Q: What does HSEsol give for CdZnS2 in P3m1?
A: The theoretical band gap is 2.41 eV.

Q: What does r2SCAN give for intermetallic Ta4Ti2SnPb in #5?
A: The theoretical band gap is 0.00 eV.